* Si2N2O [Cmc21]: PBE directional harmonic mean hole mass ⟨1/m<sub>h</sub>*⟩⁻¹ 2.323 mₑ
* ordered GaTe<sub>0.5</sub>Se<sub>0.5</sub>, isolated sheet, biaxially strained in plane by +3%: LDA (remark: doubtful) E<sub>vac</sub> − E<sub>CBM</sub> 4.9 eV
* RbSe<sub>4</sub>I [F-43m]: RPBE density of states within about 0.2 eV of the Fermi energy 1.997 states/eV per atom
* In6N5P [Cm]: PET-MAD-S 1.6 (machine-learned potential) incompressibility 119 GPa
* CrPt2Si3 [Pmc21]: PBE largest local magnetic moment (spin contribution) 0.270 Bohr magnetons
* rhombohedral KNbO<sub>3</sub> [R3m], (0001)-plane biaxial strain: +0.8%: GW (G₀W₀@PBE) calculated direct gap E<sub>g</sub>,dir 4.936 eV
* Li<sub>2</sub>AgCl<sub>3</sub> [Immm], (100)-plane biaxial strain: +2.4%: PBEsol (remark: doubtful) directional harmonic mean hole mass ⟨1/m<sub>h</sub>*⟩⁻¹ 1.305 mₑ
* CdGa<sub>2</sub>S<sub>4</sub> [Fd-3m], +2.4% [001] uniaxial strain: r2SCAN mass per unit volume 4.448 g/cm^3, mean nearest-neighbour distance 2.465 Å, d<sub>min</sub>(S–first shell) 2.458 Å, maximum distance from S to its first-shell neighbors 2.510 Å, average strain perpendicular to the loading direction -1.022 % [experiment: unstrained CdGa2S4 (defect chalcopyrite, I-4): density = 4.03 g/cm³]
* tetragonal BiOCl, +2% [001] uniaxial strain, lateral dimensions fixed: MACE-MPA-0+D3(BJ) (machine-learned potential) elastic strain energy 1.308 meV per atom, longitudinal stress in uniaxial tension (+) or compression (−) 1.051 GPa
* Pb<sub>2</sub>ZrTiO<sub>6</sub> [P4/mmm]: PBEsol directional harmonic mean hole mass ⟨1/m<sub>h</sub>*⟩⁻¹ 0.433 mₑ
* GeC<sub>3</sub>O<sub>8</sub> [C2], +3% [100] uniaxial strain: HSEsol calculated direct gap E<sub>g</sub>,dir 6.415 eV
* Hf<sub>2</sub>ZrTiO<sub>8</sub> [C222]: r2SCAN (remark: doubtful) directional harmonic mean hole mass ⟨1/m<sub>h</sub>*⟩⁻¹ 2.484 mₑ